First-principles data

Calculations on SnPbI6 (space group R3) (-1.6% uniaxial strain along [11-20]) with r²SCAN+D3(BJ) yield a mean transverse strain ε_trans of 0.494 %.